Simulation summary

1. Mg adatom on Ir(111): r2SCAN+rVV10 (remark: this method missed its lab check on barriers) adatom migration barrier for hopping in the most favorable direction 0.128 eV
2. a single Fe adatom on Cu(110): r2SCAN+rVV10 (remark: this method missed its lab check on barriers; the adatom is metastable, as it's lower once it enters or rearranges the surface) adatom migration barrier for hopping in the most favorable direction 0.402 eV, activation energy for surface diffusion by hopping, second-lowest-barrier direction 1.519 eV
3. Bi adatom on Zn(0001): DFT (PBEsol) (remark: the same calculation in r2SCAN+rVV10 missed its lab check on barriers) adatom migration barrier for hopping in the most favorable direction 0.100 eV
4. a single Mn adatom on Au(100): r2SCAN+rVV10 (remark: this method missed its lab check on barriers) adatom migration barrier for hopping in the most favorable direction 0.747 eV, adatom–substrate atom exchange barrier 0.228 eV
5. single Cl adatom on clean Si(100)-p(2×2) with buckled dimers: r2SCAN+rVV10 (remark: this method missed its lab check on barriers) adatom migration barrier for hopping in the most favorable direction 1.273 eV, activation energy for surface diffusion by hopping, second-lowest-barrier direction 1.429 eV
6. lone Pd adatom on Ti-terminated TiN(111) with nothing else adsorbed: rev-vdW-DF2 (remark: the same calculation in r2SCAN+rVV10 missed its lab check on barriers; the program warned about an electronic state) adatom migration barrier for hopping in the most favorable direction 0.152 eV
7. a single Ag adatom on Rh(111): DFT (PBEsol) (remark: the same calculation in r2SCAN+rVV10 missed its lab check on barriers) adatom migration barrier for hopping in the most favorable direction 0.092 eV
8. lone Ir adatom on biaxially stretched graphene (3% tensile strain): rev-vdW-DF2 (remark: the same calculation in r2SCAN+rVV10 missed its lab check on barriers) adatom migration barrier for hopping in the most favorable direction 0.001 eV
9. isolated Os adatom on the bare RuAl(110) surface: r2SCAN+rVV10 (remark: this method missed its lab check on barriers; the program warned about an electronic state; the slab's magnetism may be an artefact) adatom migration barrier for hopping in the most favorable direction 1.065 eV
10. a single Fe adatom on bare WC(0001), ending in W: RPBE (remark: the same calculation in r2SCAN+rVV10 missed its lab check on barriers) adatom migration barrier for hopping in the most favorable direction 0.270 eV
11. isolated N atom on a single MoTe2 layer: DFT (PBEsol) (remark: the same calculation in r2SCAN+rVV10 missed its lab check on barriers; the adatom is metastable, as it's lower once it enters or rearranges the surface; it may sink or react before it hops; the saddle lies beneath the surface) adatom migration barrier for hopping in the most favorable direction 1.372 eV
12. a single F adatom on Ni(100): r2SCAN+rVV10 (remark: this method missed its lab check on barriers) adatom migration barrier for hopping in the most favorable direction 0.046 eV
13. a single O adatom on Ta(100): DFT (PBEsol) (remark: the same calculation in r2SCAN+rVV10 missed its lab check on barriers) adatom migration barrier for hopping in the most favorable direction 0.347 eV
14. single W adatom on monolayer h-BN under 1.5% of biaxial tension: r2SCAN+rVV10 (remark: this method missed its lab check on barriers; the search for paths was incomplete; functionals disagree on its spin) adatom migration barrier for hopping in the most favorable direction 0.013 eV
15. a single Sb adatom on bare GaAs(110): HSE06//r2SCAN+rVV10 (remark: the same calculation in r2SCAN+rVV10 missed its lab check on barriers) adatom migration barrier for hopping in the most favorable direction 0.392 eV, activation energy for surface diffusion by hopping, second-lowest-barrier direction 1.163 eV
16. Y adatom on Pt(111): DFT (PBEsol) (remark: the same calculation in r2SCAN+rVV10 missed its lab check on barriers) adatom migration barrier for hopping in the most favorable direction 0.156 eV
17. Ge adatom on Pd(111): r2SCAN+rVV10 (remark: this method missed its lab check on barriers; the slab's magnetism may be an artefact) adatom migration barrier for hopping in the most favorable direction 0.223 eV
18. Ru on 1L 1T-PtS2 (one adsorbed atom): r2SCAN+rVV10 (remark: this method missed its lab check on barriers; a lower site may have been missed; the adatom is metastable, as it's lower once it enters or rearranges the surface; it may sink or react before it hops; functionals disagree on its spin) adatom migration barrier for hopping in the most favorable direction 0.580 eV
19. Y adatom on Fe(100): RPBE (remark: the same calculation in r2SCAN+rVV10 missed its lab check on barriers) adatom migration barrier for hopping in the most favorable direction 0.101 eV, adatom–substrate atom exchange barrier 0.589 eV
20. single Ag adatom on the uncovered wurtzite ZnO(10-10) surface: DFT (PBEsol) (remark: the same calculation in r2SCAN+rVV10 missed its lab check on barriers) adatom migration barrier for hopping in the most favorable direction 0.050 eV, activation energy for surface diffusion by hopping, second-lowest-barrier direction 0.337 eV
21. isolated Fe adatom on H-terminated 4H-SiC(0001) (one H per topmost Si): rev-vdW-DF2 (remark: the same calculation in r2SCAN+rVV10 missed its lab check on barriers) adatom migration barrier for hopping in the most favorable direction 0.739 eV
22. a single Al adatom on monolayer 1T-HfS2: r2SCAN+rVV10 (remark: this method missed its lab check on barriers; may depend on the cell and k-mesh) adatom migration barrier for hopping in the most favorable direction 0.162 eV
23. single adsorbed yttrium atom on bare (0001)-oriented theta-TaN terminated by its tantalum plane: RPBE (remark: the same calculation in r2SCAN+rVV10 missed its lab check on barriers) adatom migration barrier for hopping in the most favorable direction 0.105 eV
24. one N atom adsorbed on bare NiSi(010) (Pnma, b < a and b < c): r2SCAN+rVV10 (remark: this method missed its lab check on barriers; probably depends on the cell's size; the thin slab distorts; the surface is metastable, as it has a lower form) adatom migration barrier for hopping in the most favorable direction 1.807 eV